KZnAs [P63/mmc], (11-24) surface, ending in KZnAs over KZnAs; r²SCAN+rVV10; mean in-plane tensile surface stress: 0.2 N/m
ScAu3 [Pmmn, #59], (001) facet, terminated by 2 Au over ScAu; r²SCAN; mean in-plane tensile surface stress: 1.7 N/m
TaNb4C4 [I4/m, #87], (101) facet, terminated by Nb over C and Nb; r²SCAN; mean in-plane tensile surface stress: 0.2 N/m
YAu2Si2 [I4/mmm, #139], (001) facet, terminated by a half layer of Au over Si; r²SCAN; mean in-plane tensile surface stress: 0.7 N/m
ZrPt3Al2 [P63/mmc], (10-10) surface, ending in half a plane of ZrPt over PtAl; r²SCAN; mean in-plane tensile surface stress: 1.1 N/m
YbNi2Ge2 [I4/mmm, #139], (101) facet, terminated by a half layer of Yb over Ni; r²SCAN; mean in-plane tensile surface stress: 0.5 N/m
antiperovskite Y3InC, (110) facet, terminated by a half layer of Y over YInC; r²SCAN; mean in-plane tensile surface stress: 0.8 N/m
BaLaAuTe2S [Cmcm, #63], (130) facet, terminated by Au over S; r²SCAN+rVV10; mean in-plane tensile surface stress: 0.3 N/m
RbTiBr3 [P-1, #2], (001) facet, terminated by RbBr over 2 Br; r²SCAN+U+rVV10; mean in-plane tensile surface stress: 0.0 N/m
Ru7IrO16 [Immm, #71], (010) facet, terminated by 4 O over Ru7IrO8; r²SCAN; mean in-plane tensile surface stress: 1.3 N/m
LaCu [Pnma, #62], (100) facet, terminated by La over Cu; r²SCAN; mean in-plane tensile surface stress: 1.5 N/m
Y5Ta2O12 [C2/m], (100) surface, ending in Y over Y and 2 O; r²SCAN; mean in-plane tensile surface stress: -0.6 N/m
Bi2AsS2 [C2/m, #12], (100) facet, terminated by Bi over S and As; r²SCAN+rVV10; mean in-plane tensile surface stress: 0.3 N/m
LaAgAs2 [Pbcm, #57], (100) facet, terminated by LaAs over Ag; r²SCAN; mean in-plane tensile surface stress: 0.0 N/m
Zr3Ge [P4_2/n, #86], (100) facet, terminated by Zr over Ge and Zr; r²SCAN; mean in-plane tensile surface stress: 2.0 N/m
WNiP2 [P6_3/mmc, #194], (10-10) facet, terminated by P over WNi; r²SCAN; mean in-plane tensile surface stress: 1.7 N/m
PtSn4-type IrSn4, (010) facet, terminated by 2 Sn over Ir; r²SCAN; mean in-plane tensile surface stress: -0.8 N/m
Sc6Pd5Ge [Immm], (001) surface, ending in Sc2Pd2 over Sc2PdGe; r²SCAN; mean in-plane tensile surface stress: 2.0 N/m
C10H8CoN6O4S2 [P-1], (011) surface, ending in half a plane of S over half a plane of CN, half a plane of Co, half a plane of CN, half a plane of S and HO; r²SCAN+rVV10; mean in-plane tensile surface stress: 0.0 N/m
Hf3Zr2Fe2 [C2/m], (100) surface, ending in half a plane of Hf over Hf and Zr; r²SCAN; mean in-plane tensile surface stress: 1.3 N/m
FeGaAl [Pmmm, #47], (011) facet, terminated by a half layer of Fe over GaAl; r²SCAN; mean in-plane tensile surface stress: -0.7 N/m
Al8Si [I4/mmm, #139], (301) facet, terminated by Al8Si over Al8Si; r²SCAN; mean in-plane tensile surface stress: 2.2 N/m
MnSe2O5 [C2/c, #15], (11-1) facet, terminated by O over Se; r²SCAN+U; mean in-plane tensile surface stress: 0.4 N/m
La3Ni4Si4 [Immm], (114) surface, ending in Si over Si and LaNi; r²SCAN; mean in-plane tensile surface stress: 0.5 N/m
HfVP [Pnma, #62], (001) facet, terminated by Hf over P; r²SCAN; mean in-plane tensile surface stress: 2.4 N/m
YbMo2Al4 [I4/mmm], (101) surface, ending in 2 Al over Mo; r²SCAN; mean in-plane tensile surface stress: 1.9 N/m
Ni7Si8 [P2/m, #10], (10-1) facet, terminated by a half layer of Ni over Ni2Si2; r²SCAN; mean in-plane tensile surface stress: 0.7 N/m
Zn2GeAs4 [Pnma, #62], (100) facet, terminated by As over Zn2GeAs; r²SCAN; mean in-plane tensile surface stress: 0.5 N/m
Ta5Si [Cmmm, #65], (001) facet, terminated by a half layer of Ta2Si over 3 Ta; r²SCAN; mean in-plane tensile surface stress: 3.0 N/m
Sc4CN [P2/m, #10], (100) facet, terminated by 2 Sc over CN; r²SCAN; mean in-plane tensile surface stress: 0.0 N/m
Ca4V2O9 [P-3c1, #165], (10-10) facet, terminated by 2 Ca over O; r²SCAN; mean in-plane tensile surface stress: -1.0 N/m
TlAgO2 [R-3m, #166], (10-11) facet, terminated by a half layer of Tl over O; r²SCAN; mean in-plane tensile surface stress: -0.4 N/m